{"compound": "clean amorphous InGaZnO4", "system": "surface In atom (bonded to 3 O; 0.9 Å below the adsorbate-free surface's top heavy atom) beside reacted AlMe2Cl (split into CH3AlCl (on O) and CH3 (on O)), surface coverage 0.86 nm⁻²", "method": "HSE06 ΔSCF on r2SCAN+rVV10 geometries", "remark": "its lab check passed, but had no case like this; one small patch, and a learned potential made the glass; its calibration, in a metal, may not carry over; other products may be lower", "core-level In 3d5/2 binding energy (from the vacuum level of the adsorbate-free surface, calibrated to one measured line) [eV]": 451.05}
{"compound": "α-quartz SiO2", "space_group": "P3221", "system": "Re on Si's site, net spin 2 μB at charge +1 and 1 μB at charge 0", "method": "r²SCAN", "remark": "such barriers missed their lab check, and real ones can be far lower", "Marcus capture barrier (electron capture at charge +1) [eV]": 0.80, "classical capture barrier from the configuration-coordinate curves (hole capture at charge 0) [eV]": 0.98, "Marcus capture barrier (hole capture at charge 0) [eV]": 0.50}
{"compound": "epitaxial Ag strained to the in-plane lattice of Pd(110)", "method": "r2SCAN+rVV10", "biaxial misfit strain (positive if stretched) (against its own fcc (110)) [%]": -4.6}
{"compound": "bare Ru(0001)", "system": "reaction HBpin → B(pin)* + H* (HBpin = pinacolborane), 1.01 nm² cell, gas at 10 Pa", "method": "transition-state theory on rev-vdW-DF2//r2SCAN+rVV10", "remark": "this method missed its lab check on sticking probabilities; a higher saddle may lie on the way", "log10 of the reverse rate constant in s⁻¹ (250 °C)": 11.7, "log10 of the reaction probability per collision (250 °C)": 0.0}
{"compound": "tetragonal (P42/nmc) ZrO2 with Si on 6.25% of the cation sites", "system": "clamped to the polar phase's (111) plane at +1% biaxial strain, in its own lowest orientation, one quasi-random Zr30Si2O64 cell", "method": "r²SCAN", "remark": "not checked against measurements; the tetragonal cell is distorted, and is tetragonal only on average", "mean optical permittivity": 4.92}
{"compound": "Σ77 (8-23)[11-2] symmetric tilt grain boundary in bcc W", "method": "r²SCAN", "remark": "not checked against measurements", "work of separation [J/m²]": 5.21}
{"compound": "single Cl-for-O substitution in an amorphous oxide with cation composition In:Ga:Zn = 1:2:1", "system": "O site, original bond lengths 1.99 Å (Zn), 2.16 Å (In), 2.18 Å (Ga), 2.23 Å (In)", "method": "r²SCAN", "remark": "a learned potential made the glass; not checked against measurements; one site in one model", "reaction energy of filling the O vacancy (negative if favourable) (from ½Cl2, charge 0 when empty and +1 when filled, Fermi level at the conduction band minimum) [eV]": -2.05, "reaction energy of filling the O vacancy (negative if favourable) (from ½Cl2, charge +2 when empty and +1 when filled, Fermi level at the conduction band minimum) [eV]": -2.41}
{"compound": "reaction BF* + H* → HF* + B* on Ir(111)", "method": "rev-vdW-DF2", "remark": "this method missed its lab check; the saddle is only one stage's, and another may be higher; DFT didn't follow the whole path", "activation barrier from the separately adsorbed reactants [eV]": 2.23}
{"compound": "first transition state (TS1) in the aqueous reaction of H2O with Al(OH)2(H2O)-SbH2 (AlSb model cluster, Al-Sb bond cleavage)", "system": "3 further explicit waters, in pure water, hydrolysis; at this point: Al-Sb breaks", "method": "ωB97M-V/SMD//B3LYP-D4", "Al-Sb Wiberg bond order (bond to the leaving group)": 0.27, "intrinsic atomic orbital charge on the central Al [e]": 1.48, "intrinsic atomic orbital charge on the leaving Sb [e]": -0.47}
{"compound": "the reaction Ni(dmap)2* + H* → Ni(dmap)* + Hdmap* on Ni(111)", "system": "Hdmap: 1-dimethylamino-2-propanol, dmap: 1-dimethylamino-2-propoxide", "method": "RPBE//rev-vdW-DF2", "remark": "the saddle is only one stage's, and another may be higher; DFT didn't follow the whole path", "activation barrier from the separately adsorbed reactants [eV]": 1.03}
{"compound": "gaseous ZrClBr2⁻", "system": "triplet, anion of: dibromochlorozirconium", "method": "ωB97X-D3(BJ)", "remark": "a ground state's spin is unsure", "zero-point energy [eV]": 0.057}
{"compound": "aluminum monophosphide", "space_group": "F-43m, cubic", "system": "90° Lomer dislocation, Burgers vector 1/2⟨110⟩, line along ⟨110⟩, glide plane (001), core structure: 5/7 ring, dipole array with cores 19 Å apart", "method": "r²SCAN", "remark": "not checked against measurements; the crystal between the cell's cores is strongly sheared", "core energy (core radius b, mean of the Al and P cores) [eV/Å]": 0.389, "line energy (core and elastic parts, mean of the Al and P cores) [eV/Å]": 1.252, "prelogarithmic elastic factor [eV/Å]": 0.559, "excess volume per unit length (mean of the Al and P cores) [Å³/Å]": 1.8}
{"compound": "bare NiSi(010), in the setting Pnma, whose b is the shortest axis", "system": "surface Si atom (bonded to 4 Ni and Si, and to C of the adsorbate; 0.2 Å above the adsorbate-free surface's top heavy atom) beside reacted ZnEt2 (split into C2H5Zn (on Ni and Si) and C2H5 (on Si)), coverage 0.44 per nm²", "method": "RPBE ΔSCF on r2SCAN+rVV10 geometries", "remark": "its lab check passed, but had no case like this; the thin slab distorts; the surface is metastable, as it has a lower form; other products may be lower", "core-level Si 2p3/2 binding energy (from the Fermi level, calibrated to one measured line) [eV]": 99.27, "core-level Si 2p3/2 binding-energy shift (relative to the substrate's own line) [eV]": -0.41}
{"compound": "corundum (aluminum(III) oxide)", "system": "diffusion of interstitial Ru, path: the lowest for long-range travel within one plane, charge +1", "method": "HSE", "remark": "a rival form or path lies close; the supercell may bias an open shell's anisotropy; not checked against measurements", "slope of the migration barrier with tensile biaxial strain in the (001) plane [meV/%]": 7, "slope of the migration barrier with tensile strain under uniaxial stress along [100] (minimum over orientations) [meV/%]": -55, "slope of the migration barrier with tensile strain under uniaxial stress along [100] (maximum over orientations) [meV/%]": 42}
{"compound": "brookite-type TiO2 with 2 Lu on the Ti sublattice and 1 vacancy on the O sublattice per 16 formula units", "system": "stress-free P1 structure, lowest-energy arrangement identified", "method": "HSE06 on r2SCAN+rVV10 geometries", "remark": "not checked against measurements; the brookite cell's phonons weren't tested; 4f levels left out", "calculated band gap [eV]": 4.19}
{"compound": "molybdenum hemicarbide", "space_group": "Pbcn, orthorhombic", "system": "Al_Mo defect, chemical potentials bounded by the elemental phases or spontaneous vacancy formation, competing compounds not considered", "method": "PBEsol on r2SCAN geometries", "remark": "not checked against measurements", "solution energy (Mo-rich, Al from bulk Al) [eV]": 0.51, "solution energy (C-rich, Al from bulk Al) [eV]": 0.21}